Simulation summary

* CsO3Br [R3m], (11-20) surface, 9.7 Å film: MACE-MPA-0 (machine-learned potential) specific surface energy 0.2 J/m^2
* Ta5WMo6(001) slab [#71], 6.8 Å film: PET-OMat-S (machine-learned potential) specific surface energy 2.7 J/m^2
* Mg2YPd4Al [R-3m], (10-10) surface, 6.5 Å film: PET-OMAD-S (machine-learned potential) specific surface energy 1.3 J/m^2
* Rh3BSn(100) slab [#140], 5.7 Å film: PET-OMAD-S (machine-learned potential) specific surface energy 1.8 J/m^2
* InAl2As3(110) slab [#36], 12.3 Å film: GGA-PBEsol specific surface energy 0.6 J/m^2
* BaAu2GaAl(100) slab [#129], 9.2 Å film: HISS (remark: doubtful: it includes the strain energy of another functional's geometry) specific surface energy 0.8 J/m^2
* MgZrSb(100) slab [#129], 10.8 Å film: GGA-PBEsol specific surface energy 1.3 J/m^2
* Pt5Ni4 [C2/m], (001) surface, 15.1 Å film: PET-OMat-S (machine-learned potential) specific surface energy 1.9 J/m^2
* BeZn3Se4(11-20) slab [#160], 9.7 Å film: vdW-DF3-opt1 (remark: doubtful: it includes the strain energy of another functional's geometry) specific surface energy 0.5 J/m^2
* Bi2Te2Se(010) slab [#11], 6.5 Å film: GGA-PBEsol (remark: doubtful: the cell's symmetry or starting geometry may have kept it from a lower structure) specific surface energy 0.4 J/m^2
* Mg5Y(10-10) slab [#155], 4.8 Å film: MEAM (force field) specific surface energy 0.8 J/m^2
* HfTiPdCu(110) slab [#99], 6.8 Å film: HSE (remark: doubtful: it includes the strain energy of another functional's geometry) specific surface energy 1.8 J/m^2
* SrMgGa4(11-20) slab [#187], 4.4 Å film: HISS (remark: doubtful: it includes the strain energy of another functional's geometry) specific surface energy 0.8 J/m^2
* Cs2BaSn2S4 [C2/m], (010) surface, 4.1 Å film: HISS (remark: doubtful: it includes the strain energy of another functional's geometry) specific surface energy 0.2 J/m^2
* YFe2Ge2(100) slab [#139], 3.9 Å film: HSE (remark: doubtful: it includes the strain energy of another functional's geometry) specific surface energy 1.0 J/m^2
* delafossite YCuO2(10-10) slab [#166], 5.1 Å film: GGA-PBEsol specific surface energy 1.8 J/m^2
* Mg2FeGa3(10-10) slab [#194], 4.5 Å film: HSE (remark: doubtful: it includes the strain energy of another functional's geometry) specific surface energy 0.7 J/m^2
* Hf2WSi2 [P4/mbm], (100) surface, 13.2 Å film: SevenNet-l3i5 (machine-learned potential) specific surface energy 2.3 J/m^2
* SnGeTe2(100) slab [#43], 15.1 Å film: r²SCAN specific surface energy 0.3 J/m^2
* Cu2O3(110) slab [#43], 11.2 Å film: GGA-PBEsol specific surface energy 1.3 J/m^2
* MnP-type VS(010) slab, 6.3 Å film: HSE (remark: doubtful: it includes the strain energy of another functional's geometry) specific surface energy 1.1 J/m^2
* Sc4PdIn3(110) slab [#123], 9.3 Å film: GGA-PBEsol specific surface energy 1.2 J/m^2
* BaIrSbO6(11-20) slab [#149], 10.6 Å film: HSE specific surface energy 0.9 J/m^2
* VGa3(100) slab [#139], 3.7 Å film: GGA-PBEsol specific surface energy 1.7 J/m^2
* Mg2TiAu3(101) slab [#123], 12.1 Å film: r²SCAN+D3(BJ)-ATM (remark: doubtful: it includes the strain energy of another functional's geometry) specific surface energy 1.5 J/m^2
* VGe2(100) slab [#139], 4.9 Å film: GGA-PBEsol specific surface energy 1.8 J/m^2
* YNiGe2 [Cmcm], (001) surface, 6.2 Å film: HSE03 (remark: doubtful: it includes the strain energy of another functional's geometry) specific surface energy 1.2 J/m^2
* Ru2CuAl3 [Cmmm], (010) surface, 6.2 Å film: r²SCAN specific surface energy 2.2 J/m^2
* TiRuCoGe [F-43m], (110) surface, 4.2 Å film: GGA-PBEsol specific surface energy 1.9 J/m^2
* Ca5LaN4 [C2/m], (010) surface, 7.2 Å film: WC (remark: doubtful: it includes the strain energy of another functional's geometry) specific surface energy 1.1 J/m^2
* Cu3Au-type MnPd3(111) slab, 11.1 Å film: MACE-MPA-0 (machine-learned potential) specific surface energy 1.4 J/m^2
* GeSiC2(100) slab [#40], 7.9 Å film: PET-OMAD-S (machine-learned potential) specific surface energy 0.4 J/m^2